Simulation summary

| Compound | Space group | Functional | Remark | Energy relative to the composition-weighted average of TiNb4C4 and TiTa4C4 in their I4/m forms [meV atom⁻¹] |
|---|---|---|---|---|
| Nb2Ta2TiC4 | Cm | HISS+SOC | doubtful: it includes the strain energy of another functional's geometry | -1.834 |